Simulation summary

Crystal & Space group & System & Theory & Remark & Result \\
\hline
Hf2ZrTiGe4O16 & Pmm2 & - & HSE06 hybrid DFT & - & formation energy -2.57 eV per atom \\
triclinic Sc$_6$As$_2$P$_3$S & P$\bar{1}$ & $\mathrm{Zr_{Sc}}$ (next to 1 As, 3 P and 2 S), 1 out of 18 & r2SCAN meta-GGA & - & lattice constant a 3.785 Å; lattice constant b 7.574 Å; lattice constant c 8.462 Å; mean distance from the doped site to its 6 nearest neighbours 2.675 Å; change in volume per atom -0.097 % \\
orthorhombic Li$_3$NbO$_4$ & Pmn2$_1$ & - & PBEsol+DMFT & - & largest lasting moment of a d shell in the paramagnet 0.000 μB; largest instantaneous moment of a d shell 1.401 μB \\
rhombohedral Ta$_8$CuN$_9$ & R3m & intermediate pair & PET-OMAD-S (machine-learned potential) & - & interaction energy of the pair (negative for attraction) 0.315 eV \\
orthorhombic YGe$_3$(110) surface & Cmcm & 11.8 Å slab & HISS & - & density of states within about 0.2 eV of the Fermi level 0.322 states/eV per atom \\
tetragonal SrRhGeSi$_2$ & I4mm & $\mathrm{As_{Si}}$, 1 out of 10 & HSE06 hybrid DFT & - & substitution energy -0.32 eV \\
monoclinic BaAg$_2$SiS$_2$Te$_2$(100) surface & C2 & 17.8 Å slab & r2SCAN meta-GGA & doubtful: the cells may differ in a second way, such as a distortion that only some of them made, so their differences needn't come from the stated change & surface energy 0.22 J/m² \\
hexagonal Nb$_2$Cr$_3$Si & P6$_3$/mmc & - & DFT (PBEsol) & - & bulk modulus 241 GPa \\
monoclinic Sb$_2$O$_3$ & P2$_1$/c & - & r2SCAN meta-GGA & - & hole mass (harmonic mean over directions) 1.092 m_e \\
cubic La$_3$Cu$_3$Bi$_4$ & I$\bar{4}$3d & $\mathrm{Se_{Bi}}$, 1 out of 16 & HSE06 hybrid DFT & doubtful & substitution energy -0.27 eV \\
ordered Ba$_{0.5}$Sr$_{0.5}$ & - & thin film exposing the (10$\bar{1}$0) face, thickness ≈ 11 Å, Cs substituted for the outermost Ba & HSEsol & - & density of states within about 0.2 eV of the Fermi level 1.230 states/eV per atom \\
tetragonal Ba$_2$Sr$_2$P$_2$O(100) surface & I4/mmm & 4.8 Å slab & r2SCAN meta-GGA & - & ionization potential 2.29 eV \\
trigonal ScInSnF$_6$ & P3 & - & vdW-DF-C09 & - & shear modulus (Hill average) 13.81 GPa; Young's modulus (Hill average) 35.72 GPa; elastic constant C11 65.64 GPa; elastic constant C12 41.18 GPa; elastic constant C13 15.28 GPa \\
tetragonal Ti$_3$RhZn$_2$(110) surface & P4mm & 6.6 Å slab & DFT (PBEsol) & - & density of states within about 0.2 eV of the Fermi level 1.232 states/eV per atom \\
Fe$_4$PtNi & - & thin film exposing the (110) face, thickness: approx. 8 Å, indexing: ordered cell, substitution: Co for outermost Fe & DFT (PBEsol) & - & work function 5.07 eV \\
orthorhombic Ti$_3$AlO & Cmcm & - & WC & doubtful: it includes the strain energy of another functional's geometry & formation energy -1.38 eV per atom \\